compound; functional; remark; ΔE_max of the proposed path vs. separately adsorbed reactants [eV]
reaction of adsorbed Al(CH3)2Cl with adsorbed CuI to form adsorbed Al(CH3)2ClI and an adsorbed copper atom on Al/Cu-terminated η2-CuAl(001), with cell axes ordered b < c < a; optB88-vdW//rev-vdW-DF2; "the same calculation in rev-vdW-DF2 missed its lab check; no saddle was found on the path; further bonds break past the saddle"; 0.86